| Crystal | Space group | System | Theory | Remark | N(E) within ~0.4 eV of EF [states/eV per atom] |
|---|---|---|---|---|---|
| W13Cr3 | Amm2 | Hf substituting for W (site 2 of 7), 1 in 26 | DFT (r2SCAN) | - | 0.467 |
| Ti2RhN | R-3m | C substituting for N, 1 in 7 | hybrid DFT (HSE06) | - | 0.509 |
| TaMoS2Se2 | P3m1 | Sb substituting for Se (site 1 of 4), 1 in 12 | DFT (r2SCAN) | - | 0.503 |
| PdCuIn4 | I422 | Pd-site Au, 12.5% Au substitution | DFT (r2SCAN) | - | 0.386 |
| BaAl2Ge2 | Fmmm | - | SOGGA11 | doubtful: it relaxed to a cell whose proportions differ from the given one's by over 8% | 0.243 |
| Zr2TaGe2 | P4/mbm | - | hybrid DFT (HSE06) | - | 0.352 |
| Y4Ga2O | I4/mmm | neutral Y-on-Ga antisite, 35-atom cell | DFT (LDA) | - | 0.687 |
| Mg2AuZn3 | R-3m | - | hybrid DFT (HSE06) | - | 0.213 |